DFT results

formula  case  functional  result
cation–anion codoped Pca2₁ Hf₀.₅Zr₀.₅O₂ (Y on 3.12% of cation sites, F on 1.56% of anion sites)  σ = 0, single SQS configuration, Zr₁₆Hf₁₅YO₆₃F  r2SCAN+rVV10  mean Bader net atomic charge on yttrium 2.26 e; mean Bader net atomic charge on hafnium 2.73 e; mean Bader net atomic charge on zirconium 2.69 e; mean Bader net atomic charge on oxygen -1.36 e; mean Bader net atomic charge on fluorine -0.82 e
Y,P co-doped antipolar orthorhombic Pbca Hf₀.₅Zr₀.₅O₂ with 3.12% Y and 3.12% P on the cation sites  σ = 0, single SQS configuration, Hf₁₅Zr₁₅YPO₆₄  r2SCAN+rVV10  mean Bader net atomic charge on yttrium 2.25 e; mean Bader net atomic charge on hafnium 2.73 e; mean Bader net atomic charge on zirconium 2.69 e; mean Bader net atomic charge on phosphorus 3.83 e; mean Bader net atomic charge on oxygen -1.36 e